{"formula": "wurtzite ZnO", "sg": "P63mc", "case": "S on O's site next to a vacancy of Zn, charge -2, Cs symmetry, local vibrational mode: the 4th highest of 4 found about its light atoms, in a phonon gap", "xc": "r2SCAN meta-GGA", "remark": "its lab check passed, but had no case like this", "isotope shift of the harmonic wavenumber (³⁴S in place of ³²S at the defect's S) [cm-1]": -2.3}
{"formula": "4H-SiC", "sg": "P63mc", "case": "Sc on Si's site next to interstitial O, 4H polytype, charge -1, Cs symmetry, local vibrational mode: the 3rd highest of 3, in a phonon gap", "xc": "r2SCAN meta-GGA", "remark": "its lab check passed, but had no case like this", "isotope shift of the harmonic wavenumber (¹⁸O in place of ¹⁶O at the defect's O) [cm-1]": -4.8, "isotope shift of the harmonic wavenumber (¹³C in place of ¹²C at a C 1.41 Å from the defect's O) [cm-1]": -6.8}
{"formula": "α-germanium", "case": "As_{Ge}-N_{Ge} pair, at the measured lattice, charge 0, C3v symmetry, local vibrational mode: the only one, 2-fold degenerate", "xc": "r2SCAN meta-GGA", "isotope shift of the harmonic wavenumber (¹⁵N in place of ¹⁴N at the defect's N) [cm-1]": -17.8}
{"formula": "zincblende GeSi", "case": "O_{i}-O_{i} pair, an ordered alloy, charge 0, Cs symmetry, local vibrational mode: the highest of 7, mainly a stretch of Si-O", "xc": "r2SCAN meta-GGA", "isotope shift of the harmonic wavenumber (¹⁸O in place of ¹⁶O at both of the defect's O) [cm-1]": -39.6, "isotope shift of the harmonic wavenumber (³⁰Si in place of ²⁸Si at a Si 1.61 Å from the defect's O) [cm-1]": -8.7}